Simulation summary

hexagonal Fr2Te (11-24) surface (space group P6_3/mmc, hexagonal) by r2SCAN+rVV10 => surface energy 0.26 J/m²
monoclinic Sc4PtSi4 (114) surface (space group C2/m, monoclinic) by DFT (r2SCAN) => surface energy 1.45 J/m²
monoclinic NbVSe6 (10-1) surface (space group Pm, monoclinic) by r2SCAN+rVV10 => surface energy 0.19 J/m²
tetragonal CuHg2AlS4 (101) surface (space group I-4, tetragonal) by DFT (r2SCAN) (remark: perhaps lowered by a distortion) => surface energy 0.48 J/m²
InTaF6 (space group R-3), (0001) surface by DFT (r2SCAN) => surface energy 0.12 J/m²
orthorhombic Sc4As3 (001) surface (space group Pnma, orthorhombic) by r2SCAN+rVV10 => surface energy 1.34 J/m²
monoclinic lithium hexafluoroaluminate (Li3AlF6) (space group C2/m, monoclinic), (001) facet by DFT (r2SCAN) (remark: perhaps lowered by a distortion) => surface energy 0.35 J/m²
orthorhombic HfFe (150) surface (space group Cmcm, orthorhombic) by DFT (r2SCAN) => surface energy 1.99 J/m²
Hf2IrCu (space group Fm-3m), (211) surface by DFT (r2SCAN) => surface energy 1.98 J/m²
Cu3ZnTe4 (space group Cm), (201) surface by r2SCAN+rVV10 => surface energy 0.49 J/m²
tetragonal Mn4Ir3Al4 (100) surface (space group P4/mmm, tetragonal) by DFT (r2SCAN) => surface energy 1.82 J/m²
tetragonal Ti4MnGaAl2 (310) surface (space group P4/mmm, tetragonal) by DFT (r2SCAN) => surface energy 2.01 J/m²